Compound  Symmetry  Case  Method  Remark  Result
Ca2LiNSe  P4/mmm  neutral vacancy on the nitrogen sublattice (V_N), 40 atoms/cell  AK13  -  calculated maximum gap around the Fermi energy 1.353 eV; calculated ε(lowest unoccupied) − ε(highest occupied) 0.000 eV
Pd3Si4Sr2Zn  C222  gallium substituting for silicon (Ga_Si) (site 3 of 3), 1/12 substitution  MACE-MPA-0 (machine-learned potential)  -  energy of substitution -0.1 eV
CsFO7P2Si  P21  tin substituting for phosphorus (Sn_P) (site 2 of 2), 1/8 substitution  HSE06 hybrid DFT  -  calculated maximum gap around the Fermi energy 3.748 eV; calculated ε(lowest unoccupied) − ε(highest occupied) 1.893 eV; total spin magnetic moment of the cell 1 μB; largest atomic spin magnetic moment 0.856 μB
S4TeZr  P2/m  2D form, 2L  optB86b-vdW  -  calculated E_g (direct) 1.221 eV
WMn2Si  Fm-3m  (110) surface, 10.1 Å film  vdW-DF2  doubtful  electron work function 5.0 eV
Al3Nb2Zn  P63/mmc  -  r2SCAN+SOC  -  cell volume per atom 15 Å³/atom
Rh2Sn2Sr  I4/mmm  (100) surface, t_film = 4.4 Å  HISS  doubtful: it includes the strain energy of another functional's geometry  surface energy γ 1.2 J m⁻²
Nb8Ta  I4/mmm  -  DFT-LDA  -  average DOS within approximately ±0.2 eV of the Fermi level 1.486 states/eV per atom